Simulation summary

[DFT (r2SCAN)] CuAl2CrTi2S8 [Cm], at 600 K: lattice thermal conductivity along the a axis within a single 100 nm grain = 2.3 W m⁻¹ K⁻¹, intragranular κ_lat along the b axis (grain size 100 nm) = 2.4 W m⁻¹ K⁻¹, phonon thermal conductivity in the c direction inside one 100 nm grain = 2.4 W m⁻¹ K⁻¹